Calculated properties

the aqueous reaction HF + H16GeOSi9 (SMILES O[Si]12[SiH2][SiH]3[SiH2][SiH]([SiH2][SiH]([SiH2]3)[GeH2]1)[SiH2]2) → H17FGeOSi9 (SMILES O[Si]1(F)[SiH2][SiH]2[SiH2][SiH]([GeH3])[SiH2][SiH]([SiH2]2)[SiH2]1) (undissociated molecules at 1 mol/L in pure water, no explicit solvent) was studied in r2SCAN-D4/SMD//B3LYP-D4 (remark: checked against only a few measurements; the continuum hydrates HF too weakly), where its Gibbs energy of reaction at 25 °C equals -70.8 kJ/mol. An In atom (bonded to 5 O; 3.79 Å from the defect) at an O vacancy holding two H (charge +2; as one H on metal and a hydroxyl; the missing O was bonded to 2 In and 1 Ga; nearest metals Ga at 1.9 Å, In at 2.2 Å, In at 2.2 Å, In at 3.4 Å and In at 3.7 Å) in amorphous indium-gallium oxide (2:1 In:Ga) was studied in r²SCAN (remark: not checked against measurements; a learned potential made the glass; without the cell's charged background, about 0.2 eV higher per unit of positive charge; with the core hole its sign may differ), where its initial-state In 1s binding-energy shift (relative to its element's mean in the defect-free film) equals 0.03 eV and its initial-state In 1s binding-energy shift (relative to the same atom without the defect) equals 0.01 eV. Within PBEsol on HSE06 geometries, Ag on Zn's site next to a vacancy of Zn in wurtzite ZnO in P63mc (charge 0, spin 1/2, about Cs symmetry, nucleus: Zn with 4 O at 1.94 to 2.01 Å, 2.01 Å from the atom with the most spin, mean of 2 alike) (remark: not a gapped ground state in this method) is found to have a quadrupole coupling eQVzz/h of ⁶⁷Zn of 13.9 MHz and a net spin on the atom (in its Voronoi cell) of 0.010 electrons. Within LDA, Mg-Ti co-doped h-BN-like Al₀.₇₅Sc₀.₂₅N (8.33% Mg, 8.33% Ti of cation sites), constrained to be planar (fully relaxed, single Al₂₈Sc₁₂Ti₄Mg₄N₄₈ SQS) (remark: not checked against measurements) is found to have an energy relative to the wurtzite phase of 2.2 meV per formula unit. RhH(PF₃)₄* → RhH(PF₃)₃* + PF₃* on NH/Rh(111) (NH precoverage = 5.7 nm⁻²) (simulation cell of 1.57 nm² in the surface plane) was studied in harmonic transition-state theory on RPBE//rev-vdW-DF2 (remark: an adsorbed state may be short-lived; may be too fast, as any rise to the separated fragments isn't counted; the reactant is unbound in this method, so this means little), where its log10 of the forward rate constant in s⁻¹ (200 °C) equals 10.9, its log10 of the forward rate constant in s⁻¹ (300 °C) equals 11.2 and its log10 of the forward rate constant in s⁻¹ (400 °C) equals 11.4. the reactant complex of the gas-phase ligand exchange MoO2(acac)2 + SiH2Cl2 → MoO2(acac)Cl + SiH2ClOC(CH3)(CHC(CH3)(O)) (singlet; acac: acetylacetonate) was studied in r2SCAN-D4//ωB97X-D3(BJ) (remark: not checked against measurements), where its enthalpy at 298 K relative to the separated reactants equals -26.2 kJ/mol. Within r2SCAN on HSE06 geometries, an Al dopant on a Si site neighboring a K interstitial defect in α-quartz silicon dioxide in No. 154 (charge +1, spin 1/2, about C1 symmetry, nucleus: Si with 4 O at 1.60 to 1.63 Å, 3.47 Å from the atom with the most spin) (remark: HSE06, which gave the structure, may spread the hole too far; the isotropic part lacks core polarization) is found to have an isotropic ²⁹Si hyperfine coupling a of 14.4 MHz and an axial ²⁹Si hyperfine coupling b (A∥ = a + 2b) of 0.42 MHz. Within r²SCAN, an O atom (bonded to 2 Ga and 1 Zn; 3.20 Å from the defect) at an O vacancy holding one H (charge -1; as H on metal; the missing O was bonded to 2 Ga and 1 Zn; nearest metals Ga at 1.7 Å, Ga at 2.0 Å, Zn at 2.2 Å, Ga at 3.6 Å and Ga at 3.6 Å) in amorphous gallium-zinc oxide (1:1 Ga:Zn) (remark: such values missed their lab check; a learned potential made the glass; metals trap two of the electrons) is found to have a quadrupole coupling C_Q of ¹⁷O of 5.91 MHz and a field-gradient asymmetry η of 0.41. a V_N–H complex near the Si₃N₄/polar GaN interface (1.2 Å deep in a-Si₃N₄ on Ga-face GaN (0001), interface 1) was studied in r²SCAN (remark: one site in one model; a metastable level in HSE06; the passivant doesn't stay bonded at the defect; the same calculation in HSE06 missed its lab check), where its transition level above valence band of GaN (+2/+1) equals 1.68 eV. Within PBEsol on r2SCAN geometries, nickel interstitial in amorphous Ta₂O₅ (charge state +2, E_F at midgap, averaged over the lowest-energy site of each cell) (remark: not checked against measurements; a learned potential made the glass) is found to have a solution energy (against bulk Ni) of 0.53 eV and a solution energy (against a free Ni atom) of -4.93 eV. Mo_Al near the a-Al₂O₃/monolayer MoS₂ interface (2.9 Å into the amorphous Al2O3 from interface 1, at a site bonded to 4 O, Fermi level at the VBM of monolayer MoS2, against bcc Mo and fcc Al) was studied in r2SCAN+rVV10 (remark: one site in one model; not converged with the cell's size; not checked against measurements), where its formation energy (charge +1) equals 3.10 eV. A F dopant on an O site neighboring a Ge dopant on an Y site in cubic yttrium(III) oxide in No. 206 (0 charge state, on the 6-fold coordinated Y site (Y–O = 2.28 Å)) was studied in r²SCAN (remark: such values missed their lab check, which had only other elements), where its initial-state Y 3d binding-energy shift from the perfect crystal (one atom 2.8 Å from the defect's centre) equals 0.12 eV, its initial-state Y 3d binding-energy shift from the perfect crystal (one atom 2.9 Å from the defect's centre) equals 0.03 eV, its initial-state Y 3d binding-energy shift from the perfect crystal (one atom 3.1 Å from the defect's centre) equals 0.19 eV, its initial-state Y 3d binding-energy shift from the perfect crystal (one atom 4.3 Å from the defect's centre) equals -0.20 eV, its initial-state Y 3d binding-energy shift from the perfect crystal (one atom 4.5 Å from the defect's centre, the lower in value of 2 sorts there) equals -0.18 eV and its initial-state Y 3d binding-energy shift from the perfect crystal (mean over 2 atoms 4.5 Å from the defect's centre, the higher in value of 2 sorts there) equals 0.04 eV. aqueous [Ti(C10H14N2O8)(H2O)2]²⁺ (dodecahedral, singlet, ligand bound by 2 amine N and 4 carboxyl O, protonated at carboxyl O ×2; ligand, in any protonation state: ethylenediaminetetraacetate) was studied in B3LYP-D4/C-PCM with 12 explicit outer waters (remark: a species often fell apart among outer waters), where its mean bond length from Ti to the ligand's carboxyl O equals 2.015 Å, its mean bond length from Ti to the ligand's amine N equals 2.397 Å, its mean bond length from Ti to water equals 2.125 Å, its number of hydrogen bonds donated to the outer waters equals 6 and its number of hydrogen bonds accepted from the outer waters equals 2. Within r²SCAN, KTaO3 in Pm-3m (cubic perovskite structure, in tension along [110], other stresses relaxed) (remark: run without spin, though a magnetic state lies lower at the highest stress; past the first instability in r2SCAN) is found to have a stiffness of the softest long-wavelength acoustic wave (at 32.5% tensile strain) of -24.2 GPa. Within rev-vdW-DF2//r2SCAN+rVV10, I-covered Si(111) at 3.9 I atoms/nm², starting from the clean (2×2) reconstruction with adatoms and rest atoms (lateral cell area of 1.53 nm²) (remark: a rebuilt layer, which a real surface needn't reach; r2SCAN+rVV10 missed its lab check on level shifts) is found to have a shift of the vacuum level from the unmodified surface (against the potential deep in the slab) of 0.26 eV. Within r2SCAN+rVV10, the band of the antisymmetric N-H stretch of hydrogen-bonded NH2 bonded to Hf and Si (one mode per cell) at the reacting site before the step N-H* + N-HfCl3* → (N)2HfCl2* + HCl (earlier: HfCl4 binds at N-H and loses Cl as HCl) on β-Si3N4(0001) with 6.0 NH2 and 6.0 NH per nm² (1.5 nm² cell) (remark: such values missed their lab check in r2SCAN+rVV10; rough for a hydrogen-bonded group) is found to have an anharmonic wavenumber (Morse estimate) of 3301 cm-1. Within r2SCAN on HSE06 geometries, a C dopant on a B site neighboring a vacancy on the B sublattice in c-boron nitride (charge 0, spin 1, about Cs symmetry, nucleus: N with 3 B at 1.51 to 1.52 Å, 2.75 Å from the atom with the most spin, mean of 2 alike) is found to have a quadrupole coupling eQVzz/h of ¹⁴N of 1.35 MHz and a net spin on the atom (in its Voronoi cell) of 0.523 electrons. Within HSE06 on r2SCAN geometries, an In atom (with a share of the trapped electrons; neighbours O at 2.07, 2.15 and 2.27 Å; nearest metal In at 2.75 Å; 3.99 Å from the defect) at interstitial H (charge -1; as a hydroxyl; nearest metals In at 2.6 Å, In at 2.7 Å, In at 2.7 Å, In at 2.9 Å and In at 2.9 Å) in amorphous In2O3 (remark: such values missed their lab check, which had only other elements; a learned potential made the glass; metals trap two of the electrons, and in HSE06 such forms are almost never as stable as charge +1; includes a lasting rearrangement of the glass) is found to have a quadrupole coupling C_Q of ¹¹⁵In of 350 MHz and a field-gradient asymmetry η of 0.48. Within LAK on r2SCAN geometries, a Ga atom (bonded to 5 O; 3.05 Å from the defect) at an O vacancy (charge +2; the missing O was bonded to 4 Ga; nearest metals Ga at 2.2 Å, Ga at 2.3 Å, Ga at 3.1 Å, Ga at 3.1 Å and Ga at 3.1 Å) in amorphous In-Ga oxide (In:Ga = 1:5) (remark: such values missed their lab check; a learned potential made the glass; includes a lasting rearrangement of the glass; the sign means little, as η is near 1) is found to have a quadrupole coupling C_Q of ⁷¹Ga of 21.8 MHz. A N dopant on a Se site neighboring a vacancy on the Se sublattice in sphalerite zinc(II) selenide (lowest-energy configuration for each charge state) was studied in HSE (remark: not checked against measurements), where its lowest principal value of the elastic dipole (positive if it expands the crystal) (charge -1, Fermi level at the valence band top) equals -23.7 eV, its middle principal value of the elastic dipole (positive if it expands the crystal) (charge -1, Fermi level at the valence band top) equals -23.4 eV and its highest principal value of the elastic dipole (positive if it expands the crystal) (charge -1, Fermi level at the valence band top) equals -14.1 eV. A gain peak (mostly the antisymmetric C-H stretch of CH3 bonded to N) in the infrared difference spectrum (after less before, reacting groups only, field normal to the surface, 20 cm-1 line width) of the step Ge-H* + Hf(NMe2)4 → Ge-Hf(NMe2)3* + HNMe2 on hydrogen-terminated germanium (111) with one hydrogen atom on every surface atom (lateral cell size 1.2 nm²) was studied in r2SCAN+rVV10 (remark: not checked against measurements; the product may have lower forms), where its infrared intensity gained (per cell, as that of one line of the same height) equals 110 km/mol. Within rev-vdW-DF2, the elementary step *SiH₃Cl → *SiH₃ + *Cl on Si-terminated C54-TiSi₂(111) in the presence of 3.7 preadsorbed N(CH₃)₂ per nm² (simulation cell of 1.36 nm² in the surface plane) (remark: the layer rearranges into a higher form than its reference, and a lower one may exist) is found to have a Si-Cl distance in the transition state (breaking bond) of 2.69 Å, a magnitude of the transition state's imaginary frequency (rigid slab) of 96 cm-1, a net Bader charge on the adsorbate in the transition state of -0.76 e and a zero-point correction to the forward barrier of -0.04 eV. A Ga atom (neighbours O at 1.80, 1.85 and 1.89 Å; H at 1.64 Å; nearest metal In at 3.36 Å; 1.64 Å from the defect) at interstitial H (charge -1; as H on metal; nearest metals Ga at 1.6 Å, In at 2.0 Å, In at 3.1 Å, In at 3.3 Å and In at 3.4 Å) in non-crystalline In–Ga–Zn oxide with [In]:[Ga]:[Zn] = 4:1:1 was studied in HSE06 on r2SCAN geometries (remark: such values missed their lab check; a learned potential made the glass; usually not the lowest form at this charge; includes a lasting rearrangement of the glass; the sign means little, as η is near 1), where its quadrupole coupling C_Q of ⁷¹Ga equals 12.6 MHz and its field-gradient asymmetry η equals 0.97. A Ta dopant on a Hf site in ordered Hf₀.₅Zr₀.₅O₂ in No. 7 (net magnetization 2 μB (q = -1), 1 μB (q = -2)) was studied in r2SCAN + one-dimensional multiphonon theory with HSE06 coupling (remark: one charge is never the lowest (negative U); from an extrapolated curve; such values missed their lab check badly, and real capture can be far faster), where its direct multiphonon capture cross-section at 300 K (electron capture at charge -1) equals 1.3e-24 cm².